DFT results

Q: What does r²SCAN+rVV10 give for the NaAgTe (1 0 0) surface [Pnma, orthorhombic]?
A: The surface energy γ is 0.44 J m-2.

Task: estimate the r²SCAN result for the YCuPb (10-13) surface [P6_3mc, hexagonal].
Answer: surface energy γ 1.22 J m-2

Q: What does r²SCAN give for the (201) surface of YPd2Ge [Pnma]?
A: The surface energy γ is 1.31 J m-2.

Q: What does r²SCAN give for the orthorhombic KClO4 (2 1 0) surface?
A: The surface energy γ is 0.15 J m-2.

Q: What does r²SCAN give for the Hf3Pd3Al2 (0 2 1) surface [Cmcm, orthorhombic]?
A: The surface energy γ is 1.78 J m-2.

Task: estimate the r²SCAN result for the Nb2Co3Ge (11-23) surface [P6_3/mmc, hexagonal].
Answer: surface energy γ 2.55 J m-2

Task: estimate the r²SCAN result for the Ba3PdZn2 (4 0 -1) surface [C2/m, monoclinic].
Answer: surface energy γ 0.36 J m-2

Task: estimate the r²SCAN result for the (301) surface of La2MgNi2 [P4/mbm] (no spin) (remark: perhaps lowered by a distortion).
Answer: surface energy γ 0.95 J m-2

Q: What does PBEsol give for the B11 TiAu (1 1 2) surface [P4/nmm, tetragonal]?
A: The surface energy γ is 2.06 J m-2.

Q: What does PBEsol give for the C15 CaPt2 (1 1 0) surface?
A: The surface energy γ is 1.56 J m-2.

Q: What does r²SCAN give for the CoNiAs2 (01-11) surface [P-3m1, trigonal]?
A: The surface energy γ is 1.07 J m-2.

Q: What does r²SCAN give for the (21-30) surface of Tc3Pd [P63/mmc]?
A: The surface energy γ is 2.72 J m-2.

Q: What does r²SCAN+rVV10 give for the (-112) surface of Ge4SeS3 [P-1]?
A: The surface energy γ is 0.34 J m-2.

Q: What does PBEsol give for the InHf6N3 (3 0 -1) surface [P2_1/m, monoclinic]?
A: The surface energy γ is 1.59 J m-2.

Q: What does r²SCAN give for the Mn2Co2GaGe (0 0 1) surface [Pmc2_1, orthorhombic] (remark: perhaps lowered by a distortion)?
A: The surface energy γ is 1.33 J m-2.

Task: estimate the r²SCAN result for the Ba4Zn3Al (0 1 3) surface [Pmm2, orthorhombic].
Answer: surface energy γ 0.52 J m-2

Q: What does r²SCAN+rVV10 give for the Cs4SrSn3Se9 (10-11) surface [R3, rhombohedral]?
A: The surface energy γ is 0.43 J m-2.

Task: estimate the r²SCAN result for the Ta4Ga2C (1 0 1) surface [Pbam, orthorhombic].
Answer: surface energy γ 2.51 J m-2

Task: estimate the r²SCAN result for the SrNi2Ir3 (10-11) surface [P6/mmm, hexagonal] (NM calculation).
Answer: surface energy γ 2.04 J m-2

Task: estimate the r²SCAN result for the (110) surface of ZrTi3Ge2 [I4mm].
Answer: surface energy γ 1.80 J m-2

Task: estimate the r²SCAN result for the Ag8InGa7O16 (1 0 -2) surface [P1, triclinic].
Answer: surface energy γ 1.01 J m-2

Q: What does r²SCAN give for the MnGa2 (2 1 0) surface [P-1, triclinic]?
A: The surface energy γ is 0.94 J m-2.

Task: estimate the r²SCAN result for the CaNi2Si2 (1 0 2) surface [I4/mmm, tetragonal] (NM calculation).
Answer: surface energy γ 1.42 J m-2

Task: estimate the r²SCAN result for the Zn8PbGe3Si4P16 (1 1 2) surface [I-4, tetragonal].
Answer: surface energy γ 0.98 J m-2

Q: What does PBEsol give for the (20-21) surface of theta-TaN [P-6m2]?
A: The surface energy γ is 3.26 J m-2.

Task: estimate the r²SCAN+rVV10 result for the Ga2S3 (10-11) surface [R-3m, rhombohedral] (remark: perhaps lowered by a distortion).
Answer: surface energy γ 0.36 J m-2

Task: estimate the r²SCAN result for the Y7V8MoO32 (1 1 -1) surface [C2, monoclinic] (remark: may be polar).
Answer: surface energy γ 1.01 J m-2

Q: What does r²SCAN give for the BeCdSn2P4 (1 1 4) surface [I-4, tetragonal] (remark: may be polar)?
A: The surface energy γ is 0.83 J m-2.

Q: What does r²SCAN give for the (211) surface of NiAl2 [I4/mmm] (no spin)?
A: The surface energy γ is 1.77 J m-2.

Q: What does r²SCAN give for the BaTi4O6 (0 0 1) surface [P4/mmm, tetragonal]?
A: The surface energy γ is 1.24 J m-2.

Task: estimate the r²SCAN result for the O-phase Ti2NbAl (0 1 0) surface.
Answer: surface energy γ 2.19 J m-2

Task: estimate the r²SCAN result for the (112) surface of Cu4ZrTe4 [I-42m].
Answer: surface energy γ 0.47 J m-2